DFT results

compound  space group  case  functional  result
PdTaNbS6  -  two-dimensional (2D) nanosheet, uniaxially strained by +6% along a shortest lattice vector, transverse dimensions unchanged  PBE  density of states within about 0.2 eV of the Fermi energy 0.083 states/eV per atom; strain energy 34.82 meV/atom; σ2D (uniaxial, tensile positive) 5.453 N/m
CaF2-type CoSi2  -  -  SCAN  density of states within about 0.2 eV of the Fermi energy 0.322 states/eV per atom; Fermi-surface average of vF 7.881 10⁵ m/s
orthorhombic RuNbO4  Cmmm  under biaxial strain of +2% in the (001) plane  PW91  density of states within about 0.2 eV of the Fermi energy 0.549 states/eV per atom; spin polarization near EF -39.87 %; highest spin magnetic moment among all atomic sites 0.681 μB
monoclinic AlCo  C2/m  -  PBE  density of states within about 0.2 eV of the Fermi energy 1.001 states/eV per atom; spin polarization near EF -33.60 %; highest spin magnetic moment among all atomic sites 0.727 μB
cubic BiSe  Fm-3m  under 1 GPa  rSCAN  density of states within about 0.2 eV of the Fermi energy 0.738 states/eV per atom; Fermi-surface average of vF 10.12 10⁵ m/s
hexagonal MoPBr  P-6m2  under 3 GPa  r²SCAN+rVV10  density of states within about 0.2 eV of the Fermi energy 0.815 states/eV per atom
rhombohedral Pb2Pd3As  R-3m  -  AM05  density of states within about 0.2 eV of the Fermi energy 0.346 states/eV per atom
NbSi2C3  P3m1  -  r²SCAN+rVV10  density of states within about 0.2 eV of the Fermi energy 0.347 states/eV per atom